With rSCAN, we obtain for GaYI (P-3m1) an electronic density of states near the Fermi level (within about 0.2 eV) of 0.208 states/eV per atom.
With r2SCAN, we obtain for a (110)-oriented surface of Ti4CO (I41md) (film thickness 9.9 Å) an electronic density of states near the Fermi level (within about 0.2 eV) of 0.950 states/eV per atom.
Calculations on a (100)-oriented surface of Mn2La3N5 (Immm) (film thickness 5.4 Å) with PBEsol (remark: not the ground state) yield an electronic density of states near the Fermi level (within about 0.2 eV) of 0.438 states/eV per atom, a near-E_F spin polarization of 21.00 % and a maximum spin magnetic moment on a single atom of 2.041 Bohr magnetons.
With HSE06, we obtain for a (110)-oriented surface of MgCa4 (P-421c) (film thickness 19.9 Å) an electronic density of states near the Fermi level (within about 0.2 eV) of 0.851 states/eV per atom.